Calculated properties

DFT-PBEsol predicts that AlAsBi3Ga2In (No. 8) (+1% strain applied along the [010] axis) has a lattice parameter a of 14.74 Å, a length of lattice vector b of 4.450 Å, a c of 7.646 Å, a density of 6.614 g/cm^3, an avg. NN distance r_NN of 2.632 Å and a smallest first-neighbour distance of aluminum of 2.578 Å.
DFT-r2SCAN predicts that CdGa2O6Sn (No. 187) has an E_f of -1.4 eV atom⁻¹.
vdW-DF-cx predicts that ordered MoS1.5Se0.5 (No. 156) has a calculated smallest direct gap of 1.337 eV.
DFT-PBE gives Al4C5HfZr (No. 160) (-2% isotropic strain within the (11-20) plane) a lattice parameter a of 3.302 Å, a c of 40.25 Å, a density of 5.653 g/cm^3, an avg. NN distance r_NN of 2.060 Å, a smallest first-neighbour distance of carbon of 1.917 Å and a longest C–neighbour distance in the first coordination sphere of 2.378 Å.